Relaxed structures from a DFT study of these cases:
- Ir in place of one Al atom in the top plane of the Al/Co-terminated CoAl(110) surface
- Ir in place of one Al atom 2.1 Å below the Al/Co-terminated CoAl(110) surface
- Ir in place of one Al atom 4.1 Å below the Al/Co-terminated CoAl(110) surface

They can include metastable forms, forms that only their symmetry keeps from distorting, and reference structures, such as a clean host or a free molecule. Many lattices were held, and may come from another functional. Learned potentials proposed many of the starting structures, and made any amorphous part.

A slab (35 Al, 36 Co and 1 Ir atoms), relaxed in rev-vdW-DF2 with the first 24 atoms held:
72
Lattice="8.509 0 0 -2.8363 8.0223 0 0 0 23.5" pbc="T T F"
Al 0 0 5.5
Co 6.145 0.669 5.5
Al 3.782 1.337 5.5
Co 1.418 2.006 5.5
Al -0.945 2.674 5.5
Co 5.2 3.343 5.5
Al 2.836 4.011 5.5
Co 0.473 4.68 5.5
Al -1.891 5.348 5.5
Co 4.255 6.017 5.5
Al 1.891 6.685 5.5
Co -0.473 7.354 5.5
Co 4.255 0 7.506
Al 1.891 0.669 7.506
Co -0.473 1.337 7.506
Al 5.673 2.006 7.506
Co 3.309 2.674 7.506
Al 0.945 3.343 7.506
Co -1.418 4.011 7.506
Al 4.727 4.68 7.506
Co 2.364 5.348 7.506
Al 0 6.017 7.506
Co -2.364 6.685 7.506
Al 3.782 7.354 7.506
Al 0.002 -0.001 9.507
Co 6.147 0.666 9.509
Al 3.781 1.337 9.505
Co 1.419 2.006 9.513
Al -0.944 2.674 9.505
Co 5.199 3.345 9.509
Al 2.836 4.012 9.507
Co 0.472 4.679 9.513
Al -1.89 5.35 9.506
Co 4.255 6.017 9.511
Al 1.891 6.684 9.506
Co -0.471 7.355 9.513
Al 1.89 0.67 11.527
Co -0.472 1.334 11.508
Al 5.673 2.006 11.505
Co 3.31 2.677 11.508
Al 0.948 3.342 11.527
Co -1.419 4.015 11.508
Al 4.723 4.693 11.524
Co 2.36 5.348 11.513
Al 0.001 6.017 11.528
Co -2.358 6.686 11.513
Al 3.788 7.342 11.524
Co 1.421 8.019 11.508
Co 6.146 0.676 13.492
Al 3.773 1.331 13.511
Co 1.419 2.006 13.519
Al -0.934 2.681 13.511
Co 5.201 3.335 13.492
Al 2.836 4.016 13.535
Co 0.478 4.688 13.519
Al -1.89 5.35 13.536
Co 4.256 6.017 13.539
Al 1.893 6.684 13.536
Co -0.475 7.346 13.519
Al -2.833 8.018 13.535
Co -0.455 1.382 15.449
Co 3.297 2.631 15.449
Co 4.213 0.021 15.451
Co -1.372 3.992 15.452
Co 2.397 5.364 15.463
Co 6.117 6.671 15.463
Ir 5.675 2.006 15.553
Al 1.868 0.65 15.651
Al 0.973 3.362 15.651
Al 4.761 4.591 15.678
Al 0.002 6.017 15.659
Al 3.753 7.443 15.679

A slab (35 Al, 36 Co and 1 Ir atoms), relaxed in rev-vdW-DF2 with the first 24 atoms held:
72
Lattice="8.509 0 0 -2.8363 8.0223 0 0 0 23.5" pbc="T T F"
Al 0 0 5.5
Co 6.145 0.669 5.5
Al 3.782 1.337 5.5
Co 1.418 2.006 5.5
Al -0.945 2.674 5.5
Co 5.2 3.343 5.5
Al 2.836 4.011 5.5
Co 0.473 4.68 5.5
Al -1.891 5.348 5.5
Co 4.255 6.017 5.5
Al 1.891 6.685 5.5
Co -0.473 7.354 5.5
Co 4.255 0 7.506
Al 1.891 0.669 7.506
Co -0.473 1.337 7.506
Al 5.673 2.006 7.506
Co 3.309 2.674 7.506
Al 0.945 3.343 7.506
Co -1.418 4.011 7.506
Al 4.727 4.68 7.506
Co 2.364 5.348 7.506
Al 0 6.017 7.506
Co -2.364 6.685 7.506
Al 3.782 7.354 7.506
Al 0 0 9.502
Co 6.148 0.67 9.508
Al 3.782 1.335 9.498
Co 1.417 2.008 9.515
Al -0.943 2.677 9.508
Co 5.2 3.345 9.515
Al 2.836 4.011 9.505
Co 0.473 4.678 9.515
Al 6.616 5.345 9.508
Co 4.256 6.015 9.515
Al 1.89 6.687 9.498
Co -0.475 7.352 9.508
Co 4.255 0 11.503
Al 1.89 0.658 11.521
Co -0.465 1.34 11.505
Al 5.681 2.001 11.52
Co 3.316 2.657 11.5
Co -1.418 4.011 11.514
Co 2.357 5.366 11.5
Al -0.008 6.022 11.52
Co 6.138 6.682 11.505
Al 3.783 7.364 11.521
Al 0.97 3.352 11.555
Al 4.703 4.67 11.555
Al 0 0 13.532
Co 6.151 0.673 13.515
Al 3.782 1.338 13.524
Co 1.418 1.968 13.524
Al -0.93 2.666 13.526
Co 5.229 3.315 13.526
Co 0.445 4.707 13.526
Al 6.603 5.356 13.526
Co 4.255 6.054 13.524
Al 1.892 6.685 13.523
Co -0.477 7.349 13.515
Ir 2.837 4.011 13.615
Co -0.456 1.348 15.448
Co -1.418 4.011 15.433
Co 6.13 6.675 15.448
Co 4.255 0 15.462
Co 3.345 2.576 15.508
Co 2.329 5.446 15.508
Al 0.975 3.356 15.625
Al 4.699 4.666 15.625
Al 1.88 0.634 15.694
Al 5.703 1.99 15.695
Al -0.029 6.032 15.695
Al 3.794 7.389 15.694

A slab (35 Al, 36 Co and 1 Ir atoms), relaxed in rev-vdW-DF2 with the first 24 atoms held:
72
Lattice="8.509 0 0 -2.8363 8.0223 0 0 0 23.5" pbc="T T F"
Al 0 0 5.5
Co 6.145 0.669 5.5
Al 3.782 1.337 5.5
Co 1.418 2.006 5.5
Al -0.945 2.674 5.5
Co 5.2 3.343 5.5
Al 2.836 4.011 5.5
Co 0.473 4.68 5.5
Al -1.891 5.348 5.5
Co 4.255 6.017 5.5
Al 1.891 6.685 5.5
Co -0.473 7.354 5.5
Co 4.255 0 7.506
Al 1.891 0.669 7.506
Co -0.473 1.337 7.506
Al 5.673 2.006 7.506
Co 3.309 2.674 7.506
Al 0.945 3.343 7.506
Co -1.418 4.011 7.506
Al 4.727 4.68 7.506
Co 2.364 5.348 7.506
Al 0 6.017 7.506
Co -2.364 6.685 7.506
Al 3.782 7.354 7.506
Al 8.5 0.005 9.504
Co 6.142 0.667 9.51
Al 3.783 1.347 9.504
Co 1.418 2.006 9.522
Al 7.562 2.664 9.504
Co 5.203 3.344 9.51
Al 2.845 4.006 9.504
Co 0.479 4.661 9.498
Al -1.872 5.356 9.532
Co 4.254 6.017 9.513
Al 1.872 6.678 9.532
Co -0.48 7.373 9.498
Co 4.275 0.038 11.517
Al 1.899 0.645 11.54
Co -0.467 1.339 11.519
Al 5.672 2.005 11.535
Co 3.302 2.672 11.519
Al 0.936 3.366 11.54
Co 7.069 3.973 11.516
Al 4.734 4.669 11.532
Co 2.404 5.332 11.517
Co 6.104 6.701 11.517
Al 3.775 7.365 11.533
Ir 0 6.017 11.574
Al 8.494 0.008 13.549
Co 6.137 0.664 13.528
Co 1.417 2.005 13.527
Co 5.207 3.347 13.528
Al 2.85 4.002 13.55
Al -1.87 5.357 13.522
Co 4.254 6.016 13.518
Al 1.869 6.675 13.522
Al 3.785 1.354 13.551
Al 7.559 2.656 13.551
Co 0.485 4.641 13.581
Co -0.487 7.392 13.581
Co 8.029 1.332 15.473
Co 3.314 2.678 15.473
Co -1.418 4.014 15.457
Co 2.36 5.348 15.457
Co -2.362 6.685 15.457
Co 1.416 8.018 15.457
Al 1.884 0.689 15.708
Al 5.671 2.005 15.673
Al 0.95 3.321 15.707
Al 4.729 4.685 15.663
Al -0.001 6.016 15.696
Al 3.778 7.347 15.664
